Formula; Case; Functional; Remark; Log10 of the rate of crossing the barrier in s⁻¹ (from the gas at 1 Torr, per free site, 25 °C); Log10 of the rate of crossing the barrier in s⁻¹ (from the gas at 1 Torr, per free site, 250 °C); Log10 of the rate of crossing the barrier in s⁻¹ (from the gas at 1 Torr, per free site, 600 °C)
Si(111), with one H on each top Si atom; etch step (*Si)3SiH + H2(g) → (*Si)2SiH2 + *SiH (H2 breaking the Si-Si back bond), 1.15 nm² cell; transition-state theory on RPBE//r²SCAN+rVV10; r2SCAN+rVV10 missed its lab check on barriers; -44.6; -23.6; -12.5